Q: What does r2SCAN give for an isolated As impurity in tr3-CaSi2 (remark: it replaces Si; with a chemical potential of -0.07 eV for the replaced atom)?
A: The heat of solution from its element is -0.25 eV.